First-principles data

Q: What does DFT-PBEsol give for Mo self-diffusion along the Σ11 (332)[1-10] symmetric tilt grain boundary in bcc Mo (remark: the same calculation in r2SCAN missed its lab check)?
A: The energy barrier for molybdenum-vacancy migration parallel to [1-10] is 1.30 eV, the energy barrier for molybdenum-vacancy migration parallel to [11-3] is 0.83 eV, the migration energy of the Mo self-interstitial atom (SIA) in the [1-10] direction is 0.71 eV and the migration energy of the Mo self-interstitial atom (SIA) in the [11-3] direction is 0.50 eV.